When the N(O) defect in ferroelectric lithium tantalate [#161] (with the pure elements as reservoirs) is calculated with rev-vdW-DF2 with HSE06 band edges (remark: not checked against measurements), the midgap formation energy is 4.69 eV and the most stable charge state with the Fermi level at midgap is -1 e. We ran LAK on r2SCAN geometries on an In atom (bonded to 5 O; 3.90 Å from the defect) at an O vacancy (charge +2; the missing O was bonded to 1 In and 2 Ga; nearest metals Ga at 1.9 Å, Ga at 2.0 Å, In at 2.4 Å, Ga at 3.3 Å and Ga at 3.5 Å) in amorphous InGaZnO4 of low density (4.75 g/cm³) (remark: such values missed their lab check, which had only other elements; a learned potential made the glass) and found that its ¹¹⁵In quadrupole coupling C_Q (eQV_zz/h) is -183 MHz. When the hcp Ru(0001) / 6 atomic planes of O-terminated rutile RuO2(100) / hcp Ru(0001) junction (listed from the bottom up, matched at 12:5:12 surface cells, strained by up to 3%, close-packed rows parallel) is calculated with r²SCAN (remark: an idealized interface; a layer is distorted or partly rebuilt), the net Bader charge per unit area of the lower Ru is 3.4 e/nm², the total Bader net charge of the RuO2 divided by cross-sectional area is -6.9 e/nm² and the top Ru net Bader charge per unit interface area is 3.4 e/nm². We ran rev-vdW-DF2 on subsurface nitrogen occupying an interstitial position in Rh(110) (1.6 N atoms/nm², most stable site 2.15 to 4.3 Å deep) and found that its N local vibrational mode (LVM) frequency, lowest of three, host frozen is 473 cm-1, its ν_mid(N) (middle of 3 modes, fixed host) is 496 cm-1 and its wavenumber ν̃ of the highest of three localised nitrogen vibrations in a static lattice is 499 cm-1. We ran optB88-vdW//rev-vdW-DF2 on the reaction CH2C(C)CH* → CH2CC* + CH* on Al-terminated RuAl(100) precovered with 1.9 tmm per nm² (1.07 nm² cell, tmm: trimethylenemethane) (remark: not checked against measurements) and found that its energy change of the surface reaction, each species adsorbed on its own is 0.18 eV. When an In atom (bonded to 7 O at 2.14 to 2.61 Å) in amorphous In-Ga-Zn-O (In:Ga:Zn = 2:1:1) (defect-free, quenched sample 2) is calculated with HSE06 on r2SCAN geometries (remark: such values missed their lab check, which had only other elements; a learned potential made the glass), the ¹¹⁵In quadrupole coupling C_Q (eQV_zz/h) is -126 MHz. We ran r²SCAN on interstitial H in amorphous In-Zn oxide (In:Zn = 1:2) (charge +1, as a hydroxyl whose O is bonded to Zn at 1.92 Å, Zn at 2.02 Å, In at 2.34 Å, with the next O 1.48 Å from H) (remark: a learned potential made the glass; this method's wavenumbers just missed their lab check) and found that its harmonic O-H stretching frequency is 2452 cm-1, its R_O-H is 1.031 Å and its QTAIM charge of H is 0.62 e. We ran HSE06 band edges on the r2SCAN+rVV10 line-up on a shorted MIM capacitor with a wurtzite AlN(0001) dielectric and Pt(111) electrodes (16 cation planes thick, fcc Pt strained to fit the film, abrupt single-domain model) (remark: this method missed its lab check; an electrode reconstructed) and found that its electron barrier height for polarization directed away from the interface is 3.58 eV, its n-type Schottky barrier with polarisation pointing towards the interface is 3.58 eV, its EF − EV at the interface that the polarisation points away from is 2.09 eV and its hole injection barrier at the electrode to which the polarization points is 2.09 eV. When a vacancy of N in beta-Si3N4 [P63/m] (on the N site with 3 Si neighbours at a mean 1.74 Å, net spin 1 μB at charge -2 and 0 μB at charge -3) is calculated with DD-r2SCAN (remark: a lower electronic state was found; such values missed their lab check), the vertical electron photoionization energy of the defect in charge state -3 is 1.92 eV and the vertical emission energy for radiative capture of a hole by the defect in charge state -3 is 5.03 eV. When the dissociation of adsorbed HCN into adsorbed CH and N on Cu(111) is calculated with rev-vdW-DF2 (remark: not checked against measurements), the energy change of the surface reaction, each species adsorbed on its own is 1.71 eV. When the reaction Ir(EtCp)(cod)* → Ir(EtCp)* + cod* on Si-terminated IrSi(011) (axes b < a < c) (cod: 1,5-cyclooctadiene) is calculated with harmonic transition-state theory on rev-vdW-DF2 (remark: this method missed its lab check on barriers; the path may rise further; the barrier may be far too high, as the path may not begin at the reactant's lowest pose; only an estimate, as no saddle converged), the log10(kf/s⁻¹) at 200 °C is 4.5, the log10(kf/s⁻¹) at 300 °C is 5.8, the log10(kf/s⁻¹) at 400 °C is 6.7, the log10 of the reverse rate constant in s⁻¹ at 300 °C, per site at unit coverages is -11.7 and the log10 γ at 300 °C, γ = reaction probability per gas-surface collision is -1.3. When cation-codoped polar orthorhombic Hf0.5Zr0.5O2 containing In (6.25% of cation sites) and Ta (6.25% of cation sites) (stress-free, one quasi-random Hf14Zr14In2Ta2O64 cell, lowest unconstrained path found for polarization reversal in 32 formula units) is calculated with HSE06 on r2SCAN+rVV10 geometries, the computed band gap (at the transition state) is 5.30 eV.